Computed values

crystal, space group, case, theory, result
Mo₄Cr₃ intermetallic, "P6/mmm, No. 191", "neutral Mo vacancy (14-fold site), periodic cell with 28 atoms", HISS, density of states within about 0.4 eV of the Fermi level 0.562 states/eV per atom
Y2Co5Ni5, Pmmm, -, DFT (PBEsol), density of states within about 0.4 eV of the Fermi level 1.257 states/eV per atom; spin polarisation near the Fermi level -52.13 %; largest spin moment on one atom 1.488 μB